Computed values

MnCrIr2O5F3 (space group Pmn2_1) by r²SCAN+U => B0 181 GPa
ThMnCuGe2 (thorium manganese copper germanide) (space group P4/nmm) by DFT-r2SCAN => E_f -0.52 eV per atom